Simulation summary

Formula  Symmetry  Case  Functional  Remark  Result
LuRhPtAu  Pmmm, No. 47  same cell size and shape as ScRhPtAu  SCAN+rVV10  -  density of states within about 0.2 eV of the Fermi level 0.672 states/eV per atom; mean Fermi velocity 3.752 10⁵ m/s
Hf4N  Cmmm, No. 65  same cell size and shape as Ti4N  DFT-PBEsol  -  density of states within about 0.2 eV of the Fermi level 0.562 states/eV per atom; Drude plasma energy (mean over directions) 3.939 eV; resistivity times mean free path, ρλ (mean over directions) 14.47 10⁻¹⁶ Ω m²
PdPtAuCu2  Cm, No. 8  -  rev-vdW-DF2  -  density of states within about 0.2 eV of the Fermi level 0.440 states/eV per atom
ZnAgCu  I4mm, No. 107  -  r2SCAN+SOC  -  density of states within about 0.2 eV of the Fermi level 0.268 states/eV per atom; mean Fermi velocity 11.52 10⁵ m/s
L12 TiPt3  -  same cell size and shape as HfPt3  DFT (LDA)  -  density of states within about 0.2 eV of the Fermi level 0.453 states/eV per atom; mean Fermi velocity 2.438 10⁵ m/s
Ta4CN3  P2/m, No. 10  -  BLYP  -  density of states within about 0.2 eV of the Fermi level 0.328 states/eV per atom
CdAg5  F-43m, No. 216  -  r2SCAN-L  -  density of states within about 0.2 eV of the Fermi level 0.346 states/eV per atom
Mo2Ru2CN  Pm, No. 6  -  r2SCAN+SOC  -  density of states within about 0.2 eV of the Fermi level 0.514 states/eV per atom
LaAuCo2  R3m  -  DFT (r2SCAN)  -  density of states within about 0.2 eV of the Fermi level 0.479 states/eV per atom; mean Fermi velocity 3.269 10⁵ m/s; spin polarisation near the Fermi level -30.12 %; largest spin moment on one atom 1.835 μB
Zr2Ti2BiSb  I4mm, No. 107  -  HSE12s  -  density of states within about 0.2 eV of the Fermi level 0.503 states/eV per atom
Sm3CoSn  Pm-3m  on the lattice of La3CoSn  PBEsol+SOC  doubtful  density of states within about 0.2 eV of the Fermi level 5.529 states/eV per atom; largest spin moment on one atom 5.436 μB; largest orbital moment on one atom, in size 1.827 μB
Y4PSb3  Cmmm, No. 65  same cell size and shape as Sc4PSb3  DFT (r2SCAN)  -  density of states within about 0.2 eV of the Fermi level 0.124 states/eV per atom
Ba2MgCd3Ge4  C222, No. 21  (001) in-plane biaxial strain of -0.5%  vdW-DF-C09  doubtful  density of states within about 0.2 eV of the Fermi level 0.314 states/eV per atom
Pd4PtAg4  I4/mmm  +2% uniaxial strain along [001], other dimensions held  DFT (r2SCAN)  -  density of states within about 0.2 eV of the Fermi level 0.481 states/eV per atom; energy relative to the unstrained cell 3.583 meV/atom; uniaxial stress, positive in tension 3.476 GPa
V2Rh3  Immm  at 12 GPa  DFT (r2SCAN)  -  density of states within about 0.2 eV of the Fermi level 0.929 states/eV per atom
ZrAuCl6  P-1  -3% biaxial strain in the (010) plane  rVV10  -  density of states within about 0.2 eV of the Fermi level 0.587 states/eV per atom; energy relative to the unstrained cell 10.49 meV/atom; mean in-plane stress, positive in tension -2.283 GPa